According to PBE, rhombohedral HfCu (space group R-3m) has a density of states within about 0.2 eV of the Fermi level of 1.113 states/eV per atom and a mean Fermi velocity of 3.298 10⁵ m/s. At the PBE level, hexagonal Zr3Co3Ge2Si (space group P-6) (fixed Ti3Co3Ge2Si cell) shows a density of states within about 0.2 eV of the Fermi level of 0.628 states/eV per atom. At the MS2 level, tetragonal Ca2SnPI3 (space group P4/mmm) (remark: doubtful: the k-mesh, or the interpolation on it, may be too coarse) shows a density of states within about 0.2 eV of the Fermi level of 0.068 states/eV per atom. According to PBE, L12 CuPt3 (space group Pm-3m) (+3.6% shear strain between [110] and [001]) has a density of states within about 0.2 eV of the Fermi level of 0.861 states/eV per atom, a mean Fermi velocity of 3.850 10⁵ m/s, an energy relative to the unstrained cell of 5.894 meV/atom and a shear stress of 3.561 GPa.